First-principles data

| Compound | Case | Functional | Result |
|---|---|---|---|
| gas-phase protolysis YCp3 + N2H4 → Y(NH2NH)Cp2 + CpH | - | ωB97X-D3(BJ) | Y-N distance (new bond, first product) 2.17 angstrom; BO_Mayer(Y–N) of the new bond in product 1 1.11; q_Y (Hirshfeld, product 1) 0.57 e; length of the newly formed H–C bond in the second product 1.11 angstrom; Mayer bond order (MBO) of the newly formed H–C bond in the second product 0.92 |
| gaseous Y(iPr-fmd)3 | name: tris(N,N'-diisopropylformamidinato)yttrium | ωB97X-D3(BJ) | distance from central Y to ligand N 2.355 angstrom; smallest angle subtended at yttrium by two bonded nitrogen atoms 58 deg; largest ∠N–Y–N 151 deg |